crystal  system  theory  quadrupole coupling eQVzz/h of ²⁷Al [MHz]  net spin on the atom (in its Voronoi cell) [electrons]
AlN (aluminum nitride)  vanadium on the aluminum site, charge -1, spin 3/2, about C1 symmetry, nucleus: Al with 4 N at 1.84 to 1.90 Å, 3.13 Å from the atom with the most spin  r2SCAN on HSE06 geometries  -3.87  0.010